DFT results

1. Y$_{2}$Pd$_{6}$Sb$_{3}$ [P-62m]: r2SCAN meta-GGA interband contribution to ε$_{2}$ at 3 eV 10, interband contribution to ε$_{2}$ at 5 eV 5.2
2. CrV$_{2}$O$_{6}$ [C2/m]: r²SCAN+U volume magnetization μ$_{0M}$ 0.49 T, Fermi-level spin polarization 100 %
3. Y$_{4}$CON$_{2}$ [I4/mmm]: r2SCAN meta-GGA real part of the relative permittivity at 633 nm 6.4, imaginary permittivity ε″ at 633 nm 5.3
4. Sc2PdGa [P4/mmm]: r2SCAN meta-GGA Sc 3d PDOS per atom integrated over occupied states 1.8, occupied Sc 3d band centre relative to E$_{F}$ -2.15 eV, Pd 4d PDOS per atom integrated over occupied states 9.3, occupied Pd 4d band centre relative to E$_{F}$ -3.69 eV, Ga 4s PDOS per atom integrated over occupied states 1.3, occupied Ga 4s band centre relative to E$_{F}$ -6.60 eV
5. Dy$_{2}$Pd$_{2}$Cd [P4/mbm]: r2SCAN meta-GGA dysprosium 5d density of states at the Fermi energy per eV per dysprosium atom 1.07, palladium 4d density of states at the Fermi energy per eV per palladium atom 0.12, cadmium 4d density of states at the Fermi energy per eV per cadmium atom 0.009
6. Mg5Ti13O30 [Cm]: r²SCAN+U heat of formation -3.3 eV atom⁻¹
7. Ti$_{3}$Ta$_{3}$Sb$_{2}$ [R32]: r2SCAN meta-GGA D(E$_{F}$) 1.12 per eV per atom
8. GaHf$_{2}$Te$_{4}$ [C2/m]: r²SCAN+rVV10 gallium 4s density of states at the Fermi energy per eV per gallium atom 0.023, gallium 4p density of states at the Fermi energy per eV per gallium atom 0.19, hafnium 5d density of states at the Fermi energy per eV per hafnium atom 0.86, tellurium 5s density of states at the Fermi energy per eV per tellurium atom 0.006, tellurium 5p density of states at the Fermi energy per eV per tellurium atom 0.089
9. LaRu2Sn2B [P4/mmm]: r2SCAN meta-GGA shear modulus G 83.7 GPa, Young's modulus 209 GPa, Poisson coefficient 0.25, mass density 8.69 g cm⁻³, incompressibility K 136 GPa, A$_{U}$ 0.20
10. Ba$_{3}$InSe$_{4}$Cl [I4/mcm]: r²SCAN+rVV10 shifted to the HSE06 gap direct absorption onset at α = 1 μm⁻¹ 3.71 eV, calculated onset energy in excess of the band gap E$_{g}$ 0.41 eV, direct absorption onset at α = 10 μm⁻¹ 3.92 eV, 589 nm absorption coefficient due to k-conserving transitions 0.00 per μm, ideal PCE at 0.5 μm absorber thickness (direct transitions only) 0.5 %
11. Sc$_{2}$Fe$_{2}$In [C2/m]: r2SCAN meta-GGA smallest iron–iron separation d$_{min}$ 2.36 Å, shortest Sc–Fe bond length 2.70 Å, shortest Fe–In bond length 2.92 Å
12. MoCo2B4 [Immm]: r2SCAN meta-GGA elastic stiffness constant C$_{11}$ 583 GPa, elastic stiffness constant C$_{12}$ 190 GPa, elastic stiffness constant C$_{13}$ 182 GPa, elastic stiffness constant C$_{22}$ 554 GPa, elastic stiffness constant C$_{23}$ 183 GPa, elastic stiffness constant C$_{33}$ 656 GPa
13. Pd$_{4}$Zn$_{5}$Al [C2/m]: r2SCAN meta-GGA heat of formation -0.5 eV atom⁻¹
14. Ta$_{5}$VRh$_{2}$ [P-4m2]: r2SCAN meta-GGA ρλ along the worst axis 17.9 ×10⁻¹⁶ Ω m²
15. C$_{6}$H$_{9}$NO$_{6}$ [Cc]: r²SCAN+rVV10 shifted to the HSE06 gap long-wavelength refractive index 1.60, ε$_{∞}$ 2.57, RI at 589 nm 1.62, long-wavelength birefringence 0.070, birefringence at a wavelength of 589 nm 0.073, Abbe number (ν$_{d}$) 66
16. MgIrZn [Imma]: r2SCAN meta-GGA bulk elastic modulus 141 GPa